Crystal  Case  Theory  Remark  Initial-state contribution to the O 1s binding energy shift from the average over O atoms in the defect-free film [eV]  O 1s BE shift (initial state only, same atom, defective minus pristine) [eV]
InGaZnO4 quenched into the amorphous state at 270 K ps⁻¹  O atom (bonded to 2 In and 2 Ga; 3.30 Å from the defect) at an O vacancy holding two H (charge +2; as one H on metal and a hydroxyl; the missing O was bonded to 1 In, 1 Ga and 2 Zn; nearest metals Ga at 1.8 Å, Zn at 2.1 Å, In at 2.3 Å, Zn at 2.5 Å and Zn at 3.3 Å)  r2SCAN  not checked against measurements; a learned potential made the glass; without the cell's charged background, about 0.2 eV higher per unit of positive charge; with the core hole its sign may differ  0.27  -0.28